According to r2SCAN meta-GGA, Ag3BiSe4 (P-43m) has a formation energy per atom of -0.11 eV per atom.
At the DFT-LDA level, SrPt2As2 (I4/mmm) shows a formation energy per atom of -0.76 eV per atom.
According to PET-OMat-S (machine-learned potential), CdCuSb (F-43m) has a formation energy per atom of 0.00 eV per atom.
At the DFT-LDA level, Cd3Hg3Se5Te (P3m1, #156) shows a formation energy per atom of -0.34 eV per atom.
At the DFT (PBEsol) level, the scandium gallium aluminum nitride ScGa2AlN4 (P3m1, #156) shows a formation energy per atom of -1.07 eV per atom.
According to DFT-LDA, the gold lanthanum oxide AuLaO2 (P63/mmc, #194) (remark: doubtful: it includes the strain energy of another functional's geometry) has a formation energy per atom of -1.98 eV per atom.
At the DFT-LDA level, Pb4CdSe2Te3 (R3m, #160) shows a formation energy per atom of -0.40 eV per atom.
At the PET-OMat-S (machine-learned potential) level, HfLi3CuZn intermetallic (R3m, #160) shows a formation energy per atom of 0.06 eV per atom.
At the RPA@r²SCAN level, RbSrH2F (P4/mmm) shows a formation energy per atom of -1.49 eV per atom.
At the optB88-vdW level, Ge2Nb4GaSiSb4 (I-42m, #121) (remark: doubtful: it includes the strain energy of another functional's geometry) shows a formation energy per atom of -0.23 eV per atom.
According to BLYP, TiCuAg intermetallic (I4mm, #107) (remark: doubtful: it includes the strain energy of another functional's geometry) has a formation energy per atom of 0.04 eV per atom.
According to LAK, the zirconium nitride Zr4N (Pm-3m, #221) has a formation energy per atom of -0.74 eV per atom.